Computed values

With r²SCAN+U, we obtain for Li2MnV(PO4)2F2 (P-1) a field gradient Vzz (P) of 0.82 ×10²¹ V/m², a field gradient's asymmetry (P) of 0.59, a field gradient Vzz (F) of 6.33 ×10²¹ V/m² and a field gradient's asymmetry (F) of 0.51.
With r²SCAN, we obtain for Zn2SnSiN4 (Pmn21) an electrons per atom (filled shells, Zn 3d) of 10, a band centre from the valence band top (filled shells, Zn 3d) of -5.37 eV, an electrons per atom (filled shells, Sn 5s) of 1.0, a band centre from the valence band top (filled shells, Sn 5s) of -8.52 eV, an electrons per atom (filled shells, Sn 5p) of 1.2 and a band centre from the valence band top (filled shells, Sn 5p) of -4.22 eV.
With r²SCAN, we obtain for Y4PdSi3 (Pmm2) a states at the Fermi level of 0.52 per eV per atom.
Calculations on GaF3 (Im-3) with r²SCAN shifted to the HSE06 gap yield an onset of direct absorption at 10 per μm of 8.41 eV, a direct absorption at 589 nm of 0.00 per μm and an efficiency of an ideal solar cell 0.5 μm thick by direct absorption of 0.0 %.